Computed values

1. Mg3ZnO4 (space group Cm), Zn vacancy: r2SCAN with HSE06 band edges charge-state transition level (−1/−2) referenced to the VBM 2.74 eV, charge-state transition level (−1/−2) under the CBM 1.58 eV
2. Ge2HfO6 (space group C2/c, #15), Sb-on-Ge substitution (Sb_Ge): r2SCAN with HSE06 band edges charge-state transition level (+1/−1) referenced to the VBM 3.77 eV, charge-state transition level (+1/−1) under the CBM 2.19 eV
3. Na2HgO2 (space group I4/mmm), Li on Hg's site: r2SCAN with HSE06 band edges (remark: further charges may be stable) charge-state transition level (0/−1) referenced to the VBM 1.80 eV, charge-state transition level (0/−1) under the CBM 1.16 eV
4. BaCuP3Si2 (space group P21/m, #11), H interstitial (H_i): r2SCAN with HSE06 band edges (remark: further charges may be stable) charge-state transition level (+1/−1) referenced to the VBM 0.92 eV, charge-state transition level (+1/−1) under the CBM 0.22 eV
5. monoclinic hafnium dioxide, Lu-Ba pair (Lu_Hf–Ba_Hf): DFT-HSE06 (remark: the host may rearrange around Ba_Hf–Lu_Hf(-1)) charge-state transition level (−1/−3) referenced to the VBM 1.89 eV, charge-state transition level (−1/−3) under the CBM 3.80 eV
6. ordered Sr0.8Ca0.2O (space group I4/m, #87), O vacancy (V_O), site 2b at 0 0 0.5: DD-RSH-CAM (remark: further charges may be stable) charge-state transition level (+2/+1) referenced to the VBM 3.40 eV, charge-state transition level (+2/+1) under the CBM 3.12 eV, charge-state transition level (+1/0) referenced to the VBM 4.94 eV, charge-state transition level (+1/0) under the CBM 1.57 eV
7. Y2(CN2)3 (space group C2/m), interstitial N: DD-RSH-CAM (remark: further charges may be stable) charge-state transition level (+2/+1) referenced to the VBM 1.04 eV, charge-state transition level (+2/+1) under the CBM 3.49 eV, charge-state transition level (+1/0) referenced to the VBM 1.91 eV, charge-state transition level (+1/0) under the CBM 2.63 eV, charge-state transition level (0/−1) referenced to the VBM 2.84 eV, charge-state transition level (0/−1) under the CBM 1.70 eV
8. Ba5SnTe6 (space group C2/m, #12), Ba vacancy (V_Ba), site 2a at 0 0 0: r2SCAN+rVV10 with HSE06 band edges (remark: further charges may be stable) charge-state transition level (+2/−1) referenced to the VBM 0.51 eV, charge-state transition level (+2/−1) under the CBM 1.79 eV, charge-state transition level (−1/−2) referenced to the VBM 0.58 eV, charge-state transition level (−1/−2) under the CBM 1.72 eV
9. Ag2BaSe4Sn (space group I222, #23), antisite Ag on the Ba sublattice (Ag_Ba): DFT-HSE06 charge-state transition level (0/−1) referenced to the VBM 0.03 eV, charge-state transition level (0/−1) under the CBM 0.83 eV
10. alpha-quartz silicon(IV) oxide (space group P3221, #154), H-N pair (H_i–N_O): DFT-r2SCAN charge-state transition level (+1/0) referenced to the VBM 0.46 eV
11. ordered MoSe1.5S0.5 (space group P3m1, #156), N-on-Se substitution (N_Se), site 1b at 1/3 2/3 0.87: r2SCAN+rVV10 with HSE06 band edges charge-state transition level (0/−1) referenced to the VBM 0.22 eV, charge-state transition level (0/−1) under the CBM 0.99 eV
12. half-Heusler HfCoSb (space group F-43m), Ge on Sb's site: r2SCAN with HSE06 band edges charge-state transition level (0/−1) referenced to the VBM 0.03 eV, charge-state transition level (0/−1) under the CBM 1.45 eV
13. Dy2S4Zn (space group Pnma, #62), Zr-on-Dy substitution (Zr_Dy), site 4a at 0 0 0: r2SCAN with HSE06 band edges (remark: 4f levels left out) charge-state transition level (+1/0) referenced to the VBM 2.40 eV, charge-state transition level (+1/0) under the CBM 0.92 eV, charge-state transition level (0/−1) referenced to the VBM 3.13 eV, charge-state transition level (0/−1) under the CBM 0.19 eV
14. ordered GeSe0.5S0.5 (space group Pmc21, #26), H interstitial (H_i): r2SCAN+rVV10 with HSE06 band edges (remark: further charges may be stable) charge-state transition level (+1/−1) referenced to the VBM 0.77 eV, charge-state transition level (+1/−1) under the CBM 0.79 eV
15. ordered Mg0.5Hg0.5S (space group P3m1, #156), antisite S on the Hg sublattice (S_Hg): DFT-HSE06 charge-state transition level (+2/+1) referenced to the VBM 0.75 eV, charge-state transition level (+2/+1) under the CBM 0.97 eV, charge-state transition level (+1/0) referenced to the VBM 0.91 eV, charge-state transition level (+1/0) under the CBM 0.82 eV, charge-state transition level (0/−2) referenced to the VBM 1.49 eV, charge-state transition level (0/−2) under the CBM 0.24 eV
16. lanthanum oxytelluride (space group I4/mmm, #139), native O interstitial (O_i): r2SCAN with HSE06 band edges (remark: further charges may be stable) charge-state transition level (0/−2) referenced to the VBM 1.24 eV, charge-state transition level (0/−2) under the CBM 1.53 eV